Calculated properties

At the transition-state theory on r²SCAN+rVV10 level, the reaction Si-H* + SiH3Cl → Si-SiH2Cl* + H2 on H/Si(100)-(2×1) at one H per dimer atom (cell footprint 1.18 nm², gas pressure set to 10 Pa) (remark: this method missed its lab check on sticking probabilities; with estimated vibrations) shows a log10 of the net rate per site in s⁻¹, ignoring competing reactions (150 °C) of -19.3, a log10 of the net rate per site in s⁻¹, ignoring competing reactions (250 °C) of -15.3, a log10 of the net rate per site in s⁻¹, ignoring competing reactions (350 °C) of -12.6 and a log10 of the net rate per site in s⁻¹, ignoring competing reactions (450 °C) of -10.6.
At the r²SCAN+rVV10 level, F on Se's site in free-standing monolayer 1T-PtSe2 (remark: not checked against measurements) shows a formation energy when neutral (from F2 gas and solid Se) of -0.81 eV.
At the r2SCAN meta-GGA level, an O atom (neighbours Ga at 1.85 Å (which has 3 O), Zn at 1.97 Å (4 O), Zn at 2.03 Å (4 O), Zn at 2.20 Å (5 O); 2.97 Å from the defect) at an O vacancy (charge +1; the missing O was bonded to 1 Ga and 3 Zn; nearest metals Ga at 1.5 Å, Zn at 1.9 Å, Zn at 2.2 Å, Zn at 2.3 Å and Zn at 3.4 Å) in amorphous Ga-Zn-O with Ga:Zn = 1:5 (remark: a learned potential made the glass; this form is never the stable one in HSE06) shows a net s spin on the atom (in its PAW sphere) of 0.003 electrons and a net p spin on the atom (in its PAW sphere) of 0.072 electrons.
At the r²SCAN on HSE06 geometries level, the V_C-V_Si complex in 3C-silicon carbide (3C polytype, charge -1, spin 1/2, about Cs symmetry, nucleus: Si with 4 C at 1.83 to 1.91 Å, 1.83 Å from the atom with the most spin) (remark: the isotropic part lacks core polarization) shows an isotropic ²⁹Si hyperfine coupling a of 28.7 MHz and an axial ²⁹Si hyperfine coupling b (A∥ = a + 2b) of 0.56 MHz.
According to harmonic transition-state theory on rev-vdW-DF2, the reaction Al(iPr-amd)I2* → AlI2* + iPr-amd* on Al-terminated θ-CuAl2(001) (iPr-amd: N,N'-diisopropylacetamidinate) (remark: this method missed its lab check on barriers; the saddle has no imaginary mode on a rigid slab; the surface itself rearranges; further bonds break past the saddle) has a log10 of the forward rate constant in s⁻¹ (200 °C) of 0.8, a log10 of the forward rate constant in s⁻¹ (300 °C) of 3.0, a log10 of the forward rate constant in s⁻¹ (400 °C) of 4.6, a log10 of the backward rate constant in s⁻¹ (300 °C, per site at unit coverages) of -2.1 and a log10 of the reaction probability per collision from the gas (300 °C) of -6.6.
According to r²SCAN+rVV10, SiH4 adsorbed on Si0.5Ge0.5(100)-(2×1):H (1 H per dimer atom) (cell footprint 1.22 nm²) (remark: one random arrangement of the alloy) has a change in the cell's dipole moment on adsorption (positive if its positive end points outward) of 0.01 e Å, a zero-point correction to the adsorption energy of 0.03 eV and a harmonic entropy of adsorption (250 °C, 1 bar) of -103 J/(mol K).
At the HSE06 on r²SCAN geometries level, an O atom (bonded to 2 Ga and 1 Zn; 3.71 Å from the defect) at interstitial H (charge +1; as a hydroxyl; nearest metals Ga at 2.4 Å, In at 2.7 Å, Ga at 3.3 Å, Zn at 3.5 Å and Ga at 3.7 Å) in amorphous InGaZnO4 of low density (4.75 g/cm³) (remark: such values missed their lab check; a learned potential made the glass) shows a quadrupole coupling C_Q of ¹⁷O of 5.39 MHz.
According to r²SCAN + SOC, costibite cobalt antimony sulfide [Pmn2_1, #31] (crystal structure from r²SCAN, cell edges a, b, c in order of increasing length) (remark: its Fermi surface is small, so slight doping could change this greatly; it has a gap, or nearly one, in some functional, so may be no metal) has a mean Fermi velocity of 1.76 ×10⁵ m/s.
According to scalar-relativistic r²SCAN, the boron–chlorine neutral-atom pair in isolation (interaction energy as a fraction of the bare internuclear repulsion, lowest state identified) (remark: not checked against measurements) has a screening function (1.3 Å apart) of -0.00107 and a screening function (1.4 Å apart) of -0.00379.
According to r2SCAN meta-GGA, Ge (germanium) [Fd-3m, #227] (tensile loading in the [110] direction, uniaxial stress state) (remark: not checked against measurements) has an engineering tensile strain at the peak stress of 25 %.
At the rev-vdW-DF2 level, an ordered monolayer of the phosphonic acid C6H7O3P (R-PO(OH)2 → RPO3* + H2, R = phenyl) on bare Co(0001) (3.17 molecules per nm², 1 per cell) (remark: this kind of calculation missed its lab check) shows a monolayer thickness (from the uncoated surface's top atom to the molecules', not counting H) of 6.8 Å.
At the dielectric-dependent range-separated hybrid r²SCAN level, the in-layer Se interstitial in free-standing GaSe monolayer (remark: the defect holds the carrier little better than the perfect sheet does; a charge is only barely stable; such values missed their lab check) shows a transition level above valence band (+2/+1) of 0.14 eV, a transition level below conduction band (+2/+1) of 3.60 eV, a transition level relative to the vacuum level (+2/+1) of -6.65 eV, a transition level above valence band (+1/0) of 0.30 eV, a transition level below conduction band (+1/0) of 3.43 eV and a transition level relative to the vacuum level (+1/0) of -6.49 eV.
At the RPBE+D4 level, Rh(111) under a methylated silica monolayer that faces it with 4 methyl groups per Si8O12 cell (a model of a low-k dielectric) (remark: not checked against measurements; an idealized interface) shows a work of adhesion of 0.311 J/m².
According to r2SCAN meta-GGA, O trapped at a vacancy of C in Ti2AlC [P63/mmc] (O next to 6 Ti) has a shortest O-Ti distance of 2.11 Å and a distance of O from the nearest ideal C site (a vacated one) of 0.00 Å.
At the r2SCAN meta-GGA level, Mo substituting for Al at the Σ5 (210)[001] symmetric tilt grain boundary in L12 Al3Sc (substituting for Al 2.9 Å from the boundary plane, one solute atom per 1.12 nm²) (remark: not checked against measurements) shows a segregation energy from a substitutional site in bulk Al3Sc (negative if bound) of -0.45 eV.
At the harmonic transition-state theory on r²SCAN+rVV10//rev-vdW-DF2 level, the surface reaction SiI2CH3(a) → SiICH3(a) + I(a) on the Si termination of TiSi(210) (unit cell axes b < c < a) (remark: the same calculation in rev-vdW-DF2 missed its lab check on barriers) shows a log10 of the forward rate constant in s⁻¹ (200 °C) of 12.1, a log10 of the forward rate constant in s⁻¹ (300 °C) of 12.2, a log10 of the forward rate constant in s⁻¹ (400 °C) of 12.3 and a log10 of the backward rate constant in s⁻¹ (300 °C, per site at unit coverages) of 12.3.
At the r2SCAN meta-GGA level, the Na_Zn-V_O complex in ZnO (zinc oxide) (ground-state configuration in each charge state) (remark: not checked against measurements) shows a transition level above valence band (+1/-1) of 1.21 eV, a pressure coefficient of the transition level's height above the valence band (+1/-1) of -57 meV/GPa and a pressure coefficient of the transition level's depth below the conduction band (+1/-1) of 67 meV/GPa.
According to PBE0-D3(BJ) on r²SCAN+rVV10 geometries, one He atom in amorphous HfO2 (remark: not checked against measurements; a learned potential made the glass) has a solution energy at the lowest site (from the free gas, negative if bound, median over 5 cells) of 0.21 eV.
According to r²SCAN+rVV10, lone antimony atom on a free-standing one-layer 1H-WS2 membrane with a small pore of two neighbouring missing S columns (remark: not checked against measurements) has a barrier to pass through the sheet from where it lands of 3.75 eV.
According to PBE0-D3(BJ)/SMD//B3LYP-D4, the water-induced splitting of the Si–N linkage of Si(NH2)2F-NHSiH3 (a molecular model of silicon nitride) in aqueous media (pure water, 6 explicit water molecules added, associative alternative to the lowest pathway identified) (remark: this method missed its lab check; ωB97M-V's Si-N barriers are far below those from measured etch rates) has a Gibbs energy barrier at 25 °C (largest rise from the reactants or any minimum reached first) of 52.5 kJ/mol.
According to scalar-relativistic MP2, the scandium–iodine neutral-atom pair in isolation (b = 0 trajectory on the lowest electronic state found, as a function of relative translational energy) (remark: not checked against measurements; less sure, as one determinant describes the pair poorly) has a distance of closest approach (at 3000 eV) of 0.4226 Å.
At the ωB97M-V/SMD//B3LYP-D4 with 12 explicit outer waters level, the addition of H2O to aqueous [PbCl2(H2O)] with loss of H⁺ to form [PbCl2(OH)(H2O)]⁻ (remark: this method missed its lab check; the method's mean absolute error on like measurements is 1.6 log units) shows a pKa at 25 °C of 6.7 and a standard Gibbs energy of reaction at 25 °C of 38.0 kJ/mol.
At the r²SCAN+rVV10 level, bis(ethylcyclopentadienyl)ruthenium adsorbed on clean a-Al2O3 surface (cell footprint 1.11 nm²) (remark: includes a rearrangement of the surface; one patch of a glass that a learned potential made) shows a change in the cell's dipole moment on adsorption (positive if its positive end points outward) of 1.30 e Å, a zero-point correction to the adsorption energy of 0.05 eV and a harmonic entropy of adsorption (250 °C, 1 bar) of -201 J/(mol K).
According to HISS, N on O's site in amorphous In-Ga-Zn oxide (In:Ga:Zn = 2:1:3) (at an O site originally bonded to Zn at 1.89 Å, In at 2.05 Å, In at 2.12 Å) (remark: a learned potential made the glass; not checked against measurements, and a related check on crystals missed; one site in one model) has a reaction energy of filling the O vacancy (negative if favourable) (from ½N2, charge 0 when empty and -1 when filled, Fermi level at the conduction band minimum) of 0.86 eV and a reaction energy of filling the O vacancy (negative if favourable) (from ½N2, charge +2 when empty and -1 when filled, Fermi level at the conduction band minimum) of 0.64 eV.